First-principles data

r2SCAN meta-GGA run on GeNi2Sc in P63/mmc finished: ρλ along the worst axis = 22.9 ×10⁻¹⁶ Ω m²
r2SCAN meta-GGA run on Sr5Au4Sn in P4/mmm finished: ρλ along the worst axis = 35.7 ×10⁻¹⁶ Ω m²
r2SCAN meta-GGA run on MgPd4Sr2Zn3 in P-4m2 finished: ρλ along the worst axis = 22.2 ×10⁻¹⁶ Ω m²
r2SCAN+U run on BiFe2O8Os in Cmmm finished: ρλ along the worst axis = 917 ×10⁻¹⁶ Ω m²